When a lattice In atom given an initial recoil energy in InP [F-43m] (4 P nearest neighbours, 144-atom supercell at 0 K, initial velocity ~3° from [111] and 3° from the vector to one of those neighbours, aimed to miss the P atom 2.5 Å ahead by 0.1 Å) is calculated with r2SCAN molecular dynamics, the max. PKA displacement (E_PKA = 6.91 eV) is 1.61 Å, the max. PKA displacement (E_PKA = 8.29 eV) is 1.83 Å, the max. PKA displacement (E_PKA = 9.95 eV) is 2.19 Å, the max. PKA displacement (E_PKA = 10.9 eV) is 3.10 Å and the max. PKA displacement (E_PKA = 11.9 eV) is 4.45 Å.
We ran r2SCAN molecular dynamics on a lattice Sb atom given an initial recoil energy in Sb2Te3 (tetradymite structure, PKA bonded to 6 Te, 140-atom supercell at 0 K, r2SCAN+rVV10 lattice, recoil along [-1 0.13 0.87 0.07], 18° from the nearest bond direction, impact parameter 0.9 Å with the Te atom 2.8 Å ahead) and found that its max. PKA displacement (E_PKA = 6.91 eV) is 1.29 Å, its max. PKA displacement (E_PKA = 9.95 eV) is 1.68 Å, its max. PKA displacement (E_PKA = 11.9 eV) is 2.01 Å, its max. PKA displacement (E_PKA = 14.3 eV) is 2.77 Å, its max. PKA displacement (E_PKA = 17.2 eV) is 3.14 Å and its max. PKA displacement (E_PKA = 20.6 eV) is 3.34 Å.
When a lattice Al atom given an initial recoil energy in AlN [P63mc] (WZ, 4 bonds to N, 192-atom cell, 0 K, knock-on ≈3° off [0001], 3° from head-on with a bonded atom, impact parameter b = 0.1 Å to N 1.9 Å ahead) is calculated with r2SCAN molecular dynamics, the max. PKA displacement (E_PKA = 97.2 eV) is 2.08 Å and the max. PKA displacement (E_PKA = 106 eV) is 4.48 Å.